Computed values

Within r²SCAN+rVV10, the band of the O-H stretch of weakly hydrogen-bonded OH bonded to Si (the higher in wavenumber of 2 such; 3 modes per cell) at the reacting site before the step Al-O-H* + HfCl4 → Al-O-HfCl3* + HCl (earlier: AlMe3 monomer binds at O-H and loses Me as CH4, then H2O replaces the grafted group's Me with OH, releasing CH4 (twice)) on α-cristobalite SiO2(101) with 4.9 single silanols per nm² (1.6 nm² cell) (remark: such values missed their lab check in r2SCAN+rVV10) is found to have a harmonic wavenumber of the band's lowest mode of 3757 cm-1 and a harmonic wavenumber of the band's highest mode of 3789 cm-1.